Task: estimate the r2SCAN result for neutral carbon on the nitrogen site (site 2 of 2) in Hf7TiC6N2 in Cm, #8 (32-site supercell).
Answer: DOS within ~0.4 eV of EF 0.134 states/eV per atom

Task: estimate the PBEsol result for BaAg2Bi2 in Cmme, #67.
Answer: DOS within ~0.4 eV of EF 0.307 states/eV per atom

Q: What does r2SCAN give for calcium-site strontium in CaRu2P2 in I4/mmm, #139 (site fraction 1/5)?
A: The DOS within ~0.4 eV of EF is 0.286 states/eV per atom.

Q: What does HSE06 give for a neutral La vacancy in LaRhAsO in P4/nmm (32-atom cell)?
A: The DOS within ~0.4 eV of EF is 0.290 states/eV per atom.

Task: estimate the PBEsol result for a neutral vacant titanium site in TiIrSi in Pnma, #62 (24-site supercell) (remark: doubtful: the average over energy may be far from the value at the Fermi level itself, and can even change the other way).
Answer: DOS within ~0.4 eV of EF 0.627 states/eV per atom

Q: What does HISS give for PdAu3In3Sn3 in P3m1, #156 (remark: doubtful)?
A: The DOS within ~0.4 eV of EF is 0.257 states/eV per atom.

Q: What does r²SCAN+SOC give for yttrium-site tungsten in Ca3LaY3Te8 in R-3m, #166 (site fraction 1/6)?
A: The DOS within ~0.4 eV of EF is 0.352 states/eV per atom.

Q: What does rev-vdW-DF2 give for germanium-site arsenic (site 1 of 5) in SnSi6C2Ge5 in P1, #1 (site fraction 1/10)?
A: The DOS within ~0.4 eV of EF is 0.143 states/eV per atom.

Q: What does vdW-DF-cx give for In substituting for Sn in LaIrSn in P31m (1 in 9)?
A: The DOS within ~0.4 eV of EF is 0.610 states/eV per atom.

Task: estimate the BEEF-vdW result for a neutral tin self-interstitial in Nb5SnGe2 in Fmmm, #69 (32-site supercell).
Answer: DOS within ~0.4 eV of EF 0.536 states/eV per atom

Task: estimate the optPBE-vdW result for Sc5Co2Au in Fmmm.
Answer: DOS within ~0.4 eV of EF 1.113 states/eV per atom

Q: What does LDA (VWN) give for neutral aluminum on the niobium site in TiAlNb2C4 in P-1, #2 (32-site supercell)?
A: The DOS within ~0.4 eV of EF is 0.217 states/eV per atom.

Task: estimate the vdW-DF-cx result for gallium-site tin (12-fold site) in IrGa2 in P-62m, #189 (site fraction 1/18).
Answer: DOS within ~0.4 eV of EF 0.307 states/eV per atom

Q: What does HSE06 give for a neutral vacant germanium site (5-fold site) in Ca2Pt4CuGe3 in P-4m2, #115 (30-site supercell)?
A: The DOS within ~0.4 eV of EF is 0.382 states/eV per atom.

Q: What does r²SCAN+SOC give for a neutral Pt-on-Au antisite (next to 5 Ag, 7 Au and 1 Pt) in PtAu8Ag6 in R-3 (30-atom cell)?
A: The DOS within ~0.4 eV of EF is 0.290 states/eV per atom.

Q: What does PBEsol give for a neutral interstitial hydrogen atom in WPt12 in Im-3, #204 (26-site supercell)?
A: The DOS within ~0.4 eV of EF is 1.012 states/eV per atom.